Simulation summary

Calculations on interfacial P in the Rh(111)/Ta-TaN(0001) coincidence interface (Ta-terminated TaN, WC structure type) (solute coverage 1 atom per 1.00 nm², 16:13 coincidence cell, 13.9° rotation, TaN strained 1.5% and 1.5%) with GGA-PBEsol (remark: the same calculation in r2SCAN missed its lab check; an idealized interface, with no sites tried inside the TaN; the conductor would break within itself first) yield a Rice-Wang change in the work of separation per solute atom (negative if embrittling) (solute on the Rh fracture surface) of -1.04 eV. Calculations on lithium diffusion via vacancies in ruthenium aluminide in #221 (occupying the Ru lattice site, associated with a missing Ru atom) with optB86b-vdW on r²SCAN geometries (remark: not checked against measurements) yield a solute-vacancy binding energy (positive if they attract) of 0.23 eV. With r²SCAN, we obtain for an O atom (of a hydroxyl; neighbours Ga at 1.97 Å (which has 4 O), Zn at 1.98 Å (4 O); H at 0.979 Å; 0.98 Å from the defect) at interstitial H (charge +1; as a hydroxyl; nearest metals Zn at 2.3 Å, Ga at 2.4 Å, Ga at 2.8 Å, Zn at 3.0 Å and Zn at 3.1 Å) in amorphous gallium-zinc oxide (1:2 Ga:Zn) (remark: such values missed their lab check; a learned potential made the glass; includes a lasting rearrangement of the glass) a quadrupole coupling C_Q of ¹⁷O of 6.63 MHz and a field-gradient asymmetry η of 0.67. With r²SCAN+rVV10, we obtain for the reaction PH3(g) → PH2* + H* (dissociative adsorption) at the two atoms of one dimer (bare Si and bare Si) on clean Si(001)-(2×1) with a single substitutional P in the top layer, at the nearest equivalent site not directly bonded to the reaction site (2.36 nm² supercell) a length of the new P-Si bond in the product of 2.27 Å and a length of the new H-Si bond in the product of 1.49 Å.